Calculated properties

The Ti–H complex (Ti_Hf–H_i) in monoclinic hafnium(IV) oxide (P2_1/c) (net magnetization 0 μB (q = -1), 1 μB (q = -2), metastable geometry for q = -1) was studied in DD-r2SCAN (remark: one charge is never the lowest (negative U); the pair isn't bound at some charges; such values missed their lab check), where its relaxation energy (charge -1, from the geometry of charge -2) equals 1.07 eV, its Huang Rhys factor (charge -1, from the geometry of charge -2) equals 19, its effective phonon energy (charge -1, along the -1/-2 configuration coordinate) equals 49 meV, its relaxation energy (charge -2, from the geometry of charge -1) equals 1.13 eV, its Huang Rhys factor (charge -2, from the geometry of charge -1) equals 21 and its effective phonon energy (charge -2, along the -1/-2 configuration coordinate) equals 47 meV. Within hybrid DFT (HSE06), the F interstitial in low quartz (silicon(IV) oxide) (net magnetization 0 μB (q = +1), 1 μB (q = 0), metastable geometry for q = +1) (remark: the same atoms are lower as another defect; from an extrapolated curve; such values missed their lab check) is found to have a relaxation energy (charge +1, from the geometry of charge 0) of 3.61 eV. The Ca–vacancy complex (Ca_Al–Va_Al) in aluminium nitride (net magnetization 1 μB (q = -1), 2 μB (q = -2), metastable geometry for q = -2) was studied in DD-r2SCAN (remark: the pair isn't bound at some charges; such values missed their lab check), where its relaxation energy (charge -1, from the geometry of charge -2) equals 1.31 eV, its Huang Rhys factor (charge -1, from the geometry of charge -2) equals 27, its effective phonon energy (charge -1, along the -1/-2 configuration coordinate) equals 44 meV, its relaxation energy (charge -2, from the geometry of charge -1) equals 1.30 eV, its Huang Rhys factor (charge -2, from the geometry of charge -1) equals 25 and its effective phonon energy (charge -2, along the -1/-2 configuration coordinate) equals 46 meV. Within HISS, the Fe–N complex (Fe_Ga–N_i) in gallium mononitride (total spin moment of 4 μB in the +2 charge state and 3 μB in the +1 charge state) (remark: may be a broken-symmetry spin state; such values missed their lab check) is found to have a relaxation energy (charge +2, from the geometry of charge +1) of 1.03 eV, a Huang Rhys factor (charge +2, from the geometry of charge +1) of 39, an effective phonon energy (charge +2, along the +2/+1 configuration coordinate) of 24 meV, a relaxation energy (charge +1, from the geometry of charge +2) of 1.32 eV, a Huang Rhys factor (charge +1, from the geometry of charge +2) of 31 and an effective phonon energy (charge +1, along the +2/+1 configuration coordinate) of 40 meV. The Cl–F complex (Cl_C–F_i) in 4H-carborundum (P6_3mc) (C(h) site, total magnetization 0 μ_B (q = 0) and 1 μ_B (q = -1), metastable structure at q = 0) was studied in HISS (remark: a lower electronic state was found; such values missed their lab check), where its relaxation energy (charge 0, from the geometry of charge -1) equals 0.70 eV, its Huang Rhys factor (charge 0, from the geometry of charge -1) equals 14, its effective phonon energy (charge 0, along the 0/-1 configuration coordinate) equals 47 meV, its relaxation energy (charge -1, from the geometry of charge 0) equals 0.56 eV, its Huang Rhys factor (charge -1, from the geometry of charge 0) equals 11 and its effective phonon energy (charge -1, along the 0/-1 configuration coordinate) equals 44 meV. The S–F complex (S_Ge–F_i) in germanium (total spin moment of 1 μB in the 0 charge state and 0 μB in the -1 charge state) was studied in DD-r2SCAN (remark: one charge is never the lowest (negative U); it has rearranged away from the named sites; such values missed their lab check), where its relaxation energy (charge 0, from the geometry of charge -1) equals 0.45 eV. Au on Ge's site in zinc-blende GeSi (F-43m) was studied in r2SCAN with HSE06 band edges (remark: unreliable, as a larger cell changes the relaxation energy greatly), where its relaxation energy (hole capture at charge -1) equals 0.18 eV. A vacancy of Zn in zinc-blende ZnS (F-43m) (net spin 0 μB at charge 0 and 1 μB at charge -1) was studied in HISS (remark: one charge is never the lowest (negative U); from an extrapolated curve; such values missed their lab check), where its relaxation energy (charge 0, from the geometry of charge -1) equals 2.01 eV.